{"formula": "Al1 In1 P2", "sg": "P-4m2", "case": "C_P defect", "xc": "DD-RSH-CAM", "remark": "this charge state isn't settled", "distance from the C atom to its nearest neighbour, Al (charge 0) [Å]": 2.00, "displacement of the C atom from the lattice site (charge 0) [Å]": 0.06}